First-principles data

LuNaO2 (space group R-3m)
functional: r2SCAN+rVV10
magnetic moment: 0.00 μB/atom

Pt3Zn2O8 (space group P2/m)
functional: r2SCAN
magnetic moment: 0.00 μB/atom

AgCs3O (space group P6_3/mmc)
functional: r2SCAN
magnetic moment: 0.00 μB/atom

NbHSeS (space group P6_3mc)
functional: optB86b-vdW
magnetic moment: 0.00 μB/atom

SnMoTi2 (space group Cmcm)
functional: r2SCAN
magnetic moment: 0.00 μB/atom

Rb4WRe2O12 (space group I-42d)
functional: r2SCAN
magnetic moment: 0.00 μB/atom

HgAs2O6 (space group P-31m)
functional: HSE06
magnetic moment: 0.00 μB/atom

Ni2CeKP2 (space group P-3m1)
functional: r2SCAN
magnetic moment: 0.00 μB/atom

Al(NH3)2Br3 (space group C2/m)
functional: HSE06+D3
magnetic moment: 0.00 μB/atom

PdTl2Cl4 (space group P4/mmm)
functional: r2SCAN
magnetic moment: 0.00 μB/atom

Al2BeC2 (space group P6_3/mmc)
functional: r2SCAN
magnetic moment: 0.00 μB/atom

ZrScSi3 (space group Pmmn)
functional: r2SCAN
magnetic moment: 0.00 μB/atom